Simulation summary

| Formula | Symmetry | Theory | Remark | Result |
|---|---|---|---|---|
| HfTe | P-6m2, #187 | HSE | - | mean density of states in a window of roughly ±0.2 eV centred on EF 0.082 states/eV per atom |
| Cd4SSe2Te | I-4, #82 | r²SCAN | - | c33 61.36 GPa; c44 21.98 GPa; highest Γ-point phonon frequency of the simulation cell 252.3 cm-1; ν_VRH 0.362; aggregate compressional wave velocity VP 3.610 km/s; polycrystalline shear wave velocity 1.677 km/s |
| CdAg3 | P-6m2, #187 | LDA+SOC | doubtful | Fermi velocity averaged over the Fermi surface 11.61 10⁵ m/s |
| CaV2O6 | C2/m | SCAN0 | - | calculated Eg^dir 5.538 eV |